First-principles data

* Ba6Sr2MgCa3 (Imm2): DFT (LDA) (remark: doubtful: it includes the strain energy of another functional's geometry) Ba2SrCa–Ba2MgCa mixing energy (F-43m endmembers as reference) 14.10 meV per atom